Computed values

## GaAl3Hg4Co4Rh4 (P-43m, No. 215), at a pressure of 3 GPa
r2SCAN results
remark: doubtful: the average over energy may be far from the value at the Fermi level itself, and can even change the other way
density of states within about 0.4 eV of the Fermi level: 0.557 states/eV per atom

## Ga2In3Sc2N7 (I4mm, No. 107), at a pressure of 4 GPa
PBEsol results
density of states within about 0.4 eV of the Fermi level: 0.083 states/eV per atom

## NbTi3Si2 (Cmmm, No. 65)
OFR2 results
density of states within about 0.4 eV of the Fermi level: 0.632 states/eV per atom

## Co3Ni5Al4 (P3m1)
r2SCAN results
density of states within about 0.4 eV of the Fermi level: 0.631 states/eV per atom
spin polarisation near the Fermi level: -32.49 %
largest spin moment on one atom: 1.949 μB

## Mn2ScCaGe2 (P-3m1, No. 164), ↑↑↓ spin order
AM05 results
density of states within about 0.4 eV of the Fermi level: 0.862 states/eV per atom
spin polarisation near the Fermi level: -19.05 %
largest spin moment on one atom: 3.054 μB
energy relative to the parallel start: 26.80 meV per Mn atom

## Bi2GaMgPd8Mn4 (C2/m, No. 12)
PBEsol results
density of states within about 0.4 eV of the Fermi level: 0.448 states/eV per atom
spin polarisation near the Fermi level: -17.88 %
shear modulus (Hill average): 22.89 GPa
Young's modulus (Hill average): 64.79 GPa
largest spin moment on one atom: 3.975 μB
Poisson's ratio (Hill average): 0.415

## MoW2SiC4 (P3m1, No. 156), P3m1 ordering, 10% unlike pairs
PBEsol results
density of states within about 0.4 eV of the Fermi level: 0.508 states/eV per atom
energy relative to the P3m1 order with 20% unlike pairs: -34.74 meV/atom

## ordered TaW0.25Mo0.75 (Pmmm, No. 47)
WC results
density of states within about 0.4 eV of the Fermi level: 0.773 states/eV per atom